Calculated properties

crystal, space group, system, theory, remark, result
BaBi2O5, Cmcm, p-type conduction, r²SCAN+SOC, "The undoped crystal's own electrons and holes change the coefficient by 10 μV/K or more up to 10²⁰ per cm³ at 300 K, up to 10²¹ at 600 K and up to 10²¹ at 900 K, and the second set's often at heavier doping and lower temperature too. Those values, of which some even have their sign reversed, hang on the overlap, and on giving electrons and holes the same relaxation time. r2SCAN can close a real gap. HSE06 gives these bands no gap", "S (900 K, doping 1e+18 cm⁻³) -8 μV/K; S (900 K, doping 1e+19 cm⁻³) -6 μV/K"
FePS, P21/c, p-type conduction, HSE06+SOC, -, "S (900 K, doping 1e+18 cm⁻³) 681 μV/K; S (900 K, doping 1e+19 cm⁻³) 513 μV/K; S (900 K, doping 1e+20 cm⁻³) 321 μV/K; S (900 K, doping 1e+21 cm⁻³) 162 μV/K"